First-principles data

Task: estimate the r2SCAN result for monoclinic RbLiAg$_{2}$Se$_{2}$ (space group C2/m).
Answer: formation energy from the elements -0.7 eV atom⁻¹

Q: What does r2SCAN give for Ba4MgZn3Ge4 (space group Imm2) (remark: doubtful: it includes the strain energy of another functional's geometry)?
A: The formation energy from the elements is -0.6 eV atom⁻¹.

Q: What does WC give for HfAgZn2 (space group Fm-3m)?
A: The formation energy from the elements is -0.1 eV atom⁻¹.

Q: What does r2SCAN+D3(BJ) give for SnS2O6 (space group P-3m1)?
A: The formation energy from the elements is -1.4 eV atom⁻¹.

Q: What does MACE-MPA-0 (machine-learned potential) give for tetragonal Li$_{2}$BaGeO$_{4}$ (space group I-42m)?
A: The formation energy from the elements is -2.3 eV atom⁻¹.

Q: What does PET-OMAD-S (machine-learned potential) give for Ir4Rh4Zn4Al3Ge (space group P-42m)?
A: The formation energy from the elements is -0.6 eV atom⁻¹.

Q: What does r2SCAN+rVV10 give for C32H34N2O2S2 (space group P-1)?
A: The formation energy from the elements is -0.1 eV atom⁻¹.

Task: estimate the PBEsol result for orthorhombic Ti$_{2}$Co$_{2}$Al (space group Immm).
Answer: formation energy from the elements -0.5 eV atom⁻¹

Q: What does PBEsol+D3(BJ) give for trigonal CeCs2I6 (space group P-3m1)?
A: The formation energy from the elements is -1.8 eV atom⁻¹.

Task: estimate the r2SCAN+rVV10 result for orthorhombic WAlS$_{4}$ (space group Cmmm).
Answer: formation energy from the elements -0.7 eV atom⁻¹

Task: estimate the MACE-MPA-0 (machine-learned potential) result for rhombohedral B$_{13}$P$_{2}$ (space group R-3m).
Answer: formation energy from the elements 0.0 eV atom⁻¹
When it is measured, the formation enthalpy is -167 kJ/mol, or -0.115 eV/atom (298 K).

Q: What does PBEsol give for tetragonal Sr$_{2}$CuSO$_{6}$ (space group I4/m)?
A: The formation energy from the elements is -1.7 eV atom⁻¹.

Q: What does mBEEF give for orthorhombic Sb$_{3}$NbO$_{7}$ (space group C222$_{1}$) (remark: doubtful: it includes the strain energy of another functional's geometry)?
A: The formation energy from the elements is -1.8 eV atom⁻¹.

Q: What does HSE06 give for tetragonal HfCrAl$_{6}$ (space group P4/mmm) (remark: doubtful: it includes the strain energy of another functional's geometry)?
A: The formation energy from the elements is -0.3 eV atom⁻¹.

Q: What does mBEEF give for monoclinic ordered Zr$_{0.8}$Ti$_{0.2}$S (space group C2/m)?
A: The formation energy from the elements is -1.4 eV atom⁻¹.

Task: estimate the r2SCAN result for tetragonal Mn$_{3}$Fe$_{7}$Pt$_{2}$Pd$_{2}$ (space group P4mm) (remark: not the ground state; doubtful: it includes the strain energy of another functional's geometry).
Answer: formation energy from the elements 0.0 eV atom⁻¹